GaMnV (I4mm), ε_[001] = +0.75%, uniaxial
functional: HSE06 hybrid DFT
remark: without LO-TO splitting
highest optical phonon frequency at Γ: 398 cm-1

B$_{4}$InP$_{4}$Sb (Imm2)
functional: DFT (PBEsol)
remark: without LO-TO splitting
highest optical phonon frequency at Γ: 708 cm-1

SiTiZr (I4/mmm), biaxially strained by -1.2% in the (001) plane
functional: DFT (PBEsol)
remark: without LO-TO splitting
highest optical phonon frequency at Γ: 358 cm-1

LaBiAl2O6 (R3), +1% biaxial strain in the (0001) plane
functional: DFT (PBEsol)
remark: without LO-TO splitting
highest optical phonon frequency at Γ: 716 cm-1

FeGe$_{3}$Ni$_{4}$ (P4/mmm)
functional: PET-OMat-S (machine-learned potential)
remark: without LO-TO splitting
highest optical phonon frequency at Γ: 240 cm-1

TiGeO4 (I-4m2), -2% biaxial strain in the (001) plane
functional: r2SCAN meta-GGA
remark: without LO-TO splitting
highest optical phonon frequency at Γ: 819 cm-1

Ge$_{3}$O$_{8}$Ti (P2/m)
functional: r2SCAN meta-GGA
remark: without LO-TO splitting
highest optical phonon frequency at Γ: 843 cm-1

Bi$_{4}$CdGa$_{4}$Te (R3m), under biaxial strain of +3% in the (11$\bar{2}$0) plane, other dimensions fixed
functional: PET-OMat-S+D3(BJ) (machine-learned potential)
remark: without LO-TO splitting
highest optical phonon frequency at Γ: 174 cm-1